First-principles data

Formula; Space group; Case; Functional; Remark; Result
m-ZrO2; -; defect pair of a Cl dopant on an O site and a Sc dopant on a Zr site, charge -1, spin 1/2, on the O site with 3 Zr at a mean 2.09 Å, about C1 symmetry, nucleus: Zr with 7 O at 2.05 to 2.30 Å, 3.29 Å from the atom with the most spin; PBEsol on HSE06 geometries; not checked against measurements; e²qQ/h (⁹¹Zr) -20.2 MHz
ordered Hf0.5Zr0.5O2; Pc; defect pair of an Al dopant on a Hf site and an Al dopant on a Hf site, polar orthorhombic phase, Hf and Zr in alternate (001) planes, charge -1, spin 1/2, about C1 symmetry, nucleus: Zr with 7 O at 2.03 to 2.33 Å, 2.22 Å from the atom with the most spin; HSE06 hybrid DFT; this charge is never the stable one; "e²qQ/h (⁹¹Zr) -34.9 MHz; quadrupole asymmetry parameter 0.84; ∫(ρ↑ − ρ↓) dV over the atom's Voronoi cell -0.008 electrons; site-projected net spin of s character (PAW sphere) -0.002 electrons; d-orbital spin population in the atom's PAW sphere -0.006 electrons"
ZrSiO4; I41/amd; defect pair of a La dopant on a Zr site and a missing O atom, charge -2, spin 1/2, about Cs symmetry, nucleus: Zr with 7 O at 2.13 to 2.32 Å, with the most spin; PBEsol on HSE06 geometries; not checked against measurements; e²qQ/h (⁹¹Zr) 20.7 MHz
monoclinic HfO2; P21/c; La on Hf's site next to Zr on Hf's site, charge +1, spin 1, about C1 symmetry, nucleus: Zr with 7 O at 2.05 to 2.20 Å, part of the defect, 2.05 Å from the atom with the most spin; HSE06 hybrid DFT; -; "e²qQ/h (⁹¹Zr) 11.1 MHz; quadrupole asymmetry parameter 0.76; ∫(ρ↑ − ρ↓) dV over the atom's Voronoi cell -0.028 electrons; site-projected net spin of s character (PAW sphere) -0.004 electrons; p-orbital spin population in the atom's PAW sphere -0.001 electrons; d-orbital spin population in the atom's PAW sphere -0.022 electrons"